According to CCSD(T)//ωB97X-D3(BJ), the gas-phase insertion GeCl4 + SiH2 → GeCl3SiH2Cl has a heat of reaction ΔH at 298 K of -270.1 kJ mol⁻¹.
At the LAK on r2SCAN geometries level, an O atom (bonded to 1 In and 3 Ga; to 1 In and 2 Ga without the defect; 3.33 Å from the defect) at an O vacancy holding one H (charge -1; as H on metal; the missing O was bonded to 1 In and 2 Ga; nearest metals Ga at 1.7 Å, In at 1.8 Å, Ga at 2.3 Å, Ga at 3.2 Å and Ga at 3.3 Å) in amorphous 1:4:1 indium-gallium-zinc oxide (remark: such values missed their lab check; a learned potential made the glass; metals trap two of the electrons, and in HSE06 such forms are almost never as stable as charge +1) shows a C_Q(¹⁷O) of 2.71 MHz.
According to r2SCAN+rVV10, TiO2 (rutile phase, 8-f.u. supercell, 1 Ti replaced with Sn) ((110) film, 0% biaxial strain, space group C2/m, ideal rutile axes with a ≤ b) (remark: this method missed its lab check; r2SCAN+rVV10 missed a lab check of how strain shifts anatase's soft mode; undoped rutile TiO2 comes out much too soft) has an ω_soft (E ∥ a) of 44 cm^-1, an ω_soft (E ∥ b) of 44 cm^-1, a polar soft-mode frequency ωSM along c of 86 cm^-1, a soft-mode fraction of the ionic dielectric constant along a of 0.50, a relative contribution of the soft mode to the lattice dielectric constant along b of 0.50 and a fraction of the c-axis ionic permittivity due to the soft mode of 0.57.
At the a collision-limit estimate on ωB97M-V//PBE0-D3(BJ) with Lindemann falloff level, the gas-phase reaction WO2I → WOI + O (remark: not checked against measurements) shows a log10 of the upper limit to the rate constant in s⁻¹ at 300 °C in 100 Pa of N2 of -46.1.
According to rev-vdW-DF2, an ordered monolayer of the phosphonic acid C12H27O3P (R-PO(OH)2 → RPO3* + H2, R = dodecyl) on bare (100)-oriented TiN surface (packing density 3.2 molecules/nm², 2 per supercell) (remark: this kind of calculation missed its lab check) has a ML thickness (top atom of uncoated substrate to top atom of film, leaving out H) of 12.1 Å.
According to CCSD(T)//ωB97X-D3(BJ), the gas-phase dissociative ionization e⁻ + GeMe(OMe) → Ge(OMe) + CH3⁺ + 2 e⁻ (remark: not checked against measurements) has a thermochemical onset at 0 K of 12.61 eV.
According to r2SCAN+rVV10//rev-vdW-DF2, dissociation of adsorbed HCO into adsorbed CO and an adsorbed H atom on Si-terminated PtSi(011) (axes b < a < c) (remark: the same calculation in rev-vdW-DF2 missed its lab check) has an activation energy from the adsorbed reactant of 0.85 eV.
According to ωB97M-V//ωB97X-D3(BJ), the gas-phase dissociative electron attachment e⁻ + AlH3(CO) → AlH2(CO) + H⁻ (remark: not checked against measurements) has a thermochemical onset at 0 K of 2.47 eV.
According to B2GP-PLYP-D3(BJ)//ωB97X-D3(BJ), the gas-phase dissociation MoOCl(NEt2) → MoOCl + NEt2 (remark: not checked against measurements; a ground state's spin is unsure) has a bond dissociation energy at 0 K of 3.53 eV.
According to scalar-relativistic ωB97M-V, a neutral Si atom interacting with a neutral Tc atom in vacuum (lowest-lying state found, measured from the free-atom dissociation limit) (remark: not checked against measurements) has a pair potential V(r) at r = 0.5 Å of 1140.9 eV, a pair potential V(r) at r = 0.6 Å of 648.1 eV, a pair potential V(r) at r = 0.7 Å of 396.9 eV, a pair potential V(r) at r = 0.8 Å of 251.5 eV, a pair potential V(r) at r = 0.9 Å of 160.0 eV and a pair potential V(r) at r = 1 Å of 100.3 eV.
At the r2SCAN+rVV10 level, the reaction Si-O + H2 → Si-H + H-O of one molecule with one Si-O bond in phosphosilicate glass with one P to eight Si (modelled as Si32P4O74) (at one 1.63 Å bond picked for a low transition state, with the attacked Si bonded to 4 O, and the leaving O to 2 Si at an angle of 132° to the bond, with the molecule beside it, before it reacts) (remark: the glass is a bond-switching model) shows a r(Si_attacked–O_leaving) of 1.63 Å, a distance between the attacked Si and the attacking H of the molecule of 3.39 Å, a distance of the transferred hydrogen from the incoming molecule's attacking hydrogen of 0.75 Å and a distance between the leaving O and the transferred H of 3.20 Å.
At the PBEsol + transition-state theory with r2SCAN vibrations level, the Al vacancy on Al-terminated fluorite PtAl2(111) (ideal bulk truncation, energetically most favorable termination) (remark: the same calculation in r2SCAN missed its lab check on pure metals' adatoms) shows a decimal logarithm of the defect diffusivity in cm²/s at 300 °C of -9.7, a log10 of the surface diffusion coefficient for mass transport times layer thickness, δD_s in cm³/s, at 100 °C for the stoichiometric crystal of -37.4, a log10 of the surface diffusion coefficient for mass transport times layer thickness, δD_s in cm³/s, at 300 °C for the stoichiometric crystal of -27.5 and a log10 of the surface diffusion coefficient for mass transport times layer thickness, δD_s in cm³/s, at 400 °C for the stoichiometric crystal of -24.7.
According to PBEsol at r2SCAN's lattice, a pair made of an interstitial H atom and Al on the Hf site in monoclinic hafnium dioxide (No. 14) (charge 0, C1 symmetry, local vibrational mode: the 2nd highest of 2, a bend or wag of H across its bond to O) has a harmonic vibrational frequency of 972 cm^-1.
According to r2SCAN+rVV10 on rescaled r2SCAN geometries, the bound S–vacancy pair, with the vacancy on the Al site, in cobalt aluminide (CoAl) (No. 221) (S coordinated by 8 Co and 6 Al) (remark: not checked against measurements; run without spin, though r2SCAN would give the crystal moments; the small cell strains the interstitial, raising its energy) has an interstitial S–vacancy binding energy without zero-point correction (positive = attractive) of 6.07 eV and a zero-point-corrected vacancy binding energy E_bind of interstitial S (ZPE from r2SCAN, positive when binding is favorable) of 6.12 eV.
According to ωB97M-V//r2SCAN+rVV10, N2H4 adsorbed on hydroxylated bixbyite Y2O3(111), with 3.1 bridging OH per nm² (coverage 0.52 per nm², intact) (remark: not checked against measurements) has an adsorption energy (negative if bound) of -1.27 eV.
According to optB88-vdW//r2SCAN+rVV10, the reaction MoCl5 → MoCl4* + Cl* at a full inhibitor layer of pyridine (bound by pyridine → C5H4N* + ½ H2; 4.7 per nm²) on clean Cu(111) (1.48 nm² surface unit cell) (remark: not checked against measurements; from a constrained structure, not a true saddle; the inhibitors move aside, over an unknown barrier; the top may be a constrained point on the way into the layer) has an apparent activation energy relative to the separated reactants of -0.76 eV and a change in transition-state energy due to the inhibitor (inhibited − uninhibited, most favorable site on each) of 1.68 eV.